Computed values

iridium germanide (IrGe) [Pnma], (110)-oriented surface, thickness t = 7.5 Å by PET-MAD-S 1.6 (machine-learned potential) → surface energy γ 1.82 J/m^2
BaZnO2 [Pna21], (010) surface, 11.0 Å film by r2SCAN+D3(BJ) → electron affinity χ 1.20 eV
intermetallic Co2Ni2Cu, slab cut parallel to the (10-10) plane, thickness ≈ 8 Å, indices referred to the ordered cell, Ir substituted for the outermost Ni by GGA-PBEsol → electronic DOS in a window of about ±0.2 eV centered on the Fermi energy 1.037 states/eV per atom, near-EF spin polarization -57.53 %, maximum local spin moment 1.930 μB
Sb2Ga2O4SeS [I4mm] by GGA-PBEsol → formation energy from the elements -1.21 eV per atom
HfPd2Si2 [I4/mmm], (100) surface, 3.9 Å film by r²SCAN → vacuum work function 4.50 eV
intermetallic Zr3Fe2Ir [P4/mmm], (110)-oriented surface, thickness t = 9.0 Å by SOGGA → vacuum work function 4.00 eV
yttrium iridium oxide (YIr2O6) [P-31m] by HSE (remark: not the ground state) → magnetic moment per atom 0.33 μB/atom
intermetallic TiRuPtAl [P4mm], Nb_Ti defect, 1 out of 8 by r2SCAN+SOC → energy of substitution 1.48 eV
chalcopyrite CuGaS₂ [I4̄2d, tetragonal], boron dopant on a copper site, sublattice concentration 1/8 by r²SCAN → unit cell dimension a 5.369 angstrom, unit-cell parameter c 10.21 angstrom, average distance from the dopant site to its 4 nearest neighbors 1.946 angstrom, relative variation of the volume per atom -1.015 %
intermetallic YRu4Sn6 [I-42m], Bi_Sn defect (site 1 of 2), 1 out of 18 by r²SCAN → unit cell dimension a 6.883 angstrom, unit-cell parameter c 9.801 angstrom, average distance from the dopant site to its 4 nearest neighbors 2.668 angstrom, relative variation of the volume per atom 0.493 %
BiCaS2Br [C2/m], As_S defect (4-fold site), 1 out of 12 by optB88-vdW → M_tot per cell 0.999 μB, maximum local spin moment 0.328 μB
La2AgAs [Cmcm], (001) surface, 8.8 Å film by r²SCAN → mean nearest-neighbour distance 2.960 angstrom, slab thickness between the outermost nuclei 6.224 angstrom, minimum interatomic distance 2.910 angstrom
bismuth rhodium fluoride (BiRhF6) [R-3], Hf_Bi defect, 1 out of 4 by MS-B86bl (remark: doubtful: it includes the strain energy of another functional's geometry) → energy of substitution -5.84 eV
calcium silver phosphide (CaAg4P2) [Cmmm], Si_P defect, 25% Si-doped by r2SCAN+D3(BJ) → electronic DOS in a window of about ±0.4 eV centered on the Fermi energy 0.225 states/eV per atom
Ba2BiTaO6 [R-3], Rb substituting for Ba, 1 in 6 by r²SCAN (remark: doubtful) → energy of substitution 3.66 eV
intermetallic Ti3Nb2Ru5 [P4/mmm], (101)-oriented surface, thickness t = 6.0 Å by r2SCAN+SOC → computed band gap 0.00 eV
ZrTiGe2O8 [Cm], neutral Ge vacancy (5-fold site), 36-atom cell by HSE (remark: doubtful) → computed width of the largest electronic gap close to EF 2.107 eV
Nb3Te [Pm-3n], S substituting for Te, 1 in 16 by r²SCAN → energy of substitution 0.38 eV
silver tin antimonide (Ag12SnSb3) [Fmm2] by PET-OMat-S (machine-learned potential) → average volume per atom 19.7 A^3/atom
magnesium cadmium zinc oxide (MgCdZn4O6) [P3], Cd_i^0 defect, 36-atom supercell, elemental reference states by LDA (remark: doubtful: it includes the strain energy of another functional's geometry) → E_f 3.42 eV
hafnium molybdenum germanide (Hf5Mo5Ge6) [P321], Bi_Ge defect (next to 2 Ge, 5 Hf and 4 Mo), 1 out of 12 by GGA-PBEsol → energy of substitution 2.51 eV
intermetallic Pt5PdZn4 [P4/mmm], (110)-oriented surface, thickness t = 7.9 Å by HSE → computed band gap 0.00 eV
intermetallic Zr3Pt3ZnAl2, slab cut parallel to the (010) plane, ~12 Å thick ({10-10} of the parent hexagonal lattice), outermost Pt replaced by Pd by r²SCAN → vacuum work function 3.81 eV
intermetallic ScZr5Rh6 [Cmmm], (010)-oriented surface, thickness t = 13.8 Å by HSEsol → vacuum work function 4.06 eV